At the r²SCAN molecular dynamics level, one impact of a neutral 4 eV Xe atom on bare Pt(111) (incident at 45° from the normal, on a line that passes 1.17 Å from Pt at the top and 1.94 Å from Pt at the top, slab at 0 K) (remark: not checked against measurements; one trajectory, not a mean) shows a kinetic energy of the reflected Xe of 2.28 eV, a share of its energy that the reflected Xe keeps of 57.0 %, an exit angle of the reflected Xe (from the normal) of 51 degrees and a scattering angle of the reflected Xe (from its incident direction) of 85 degrees.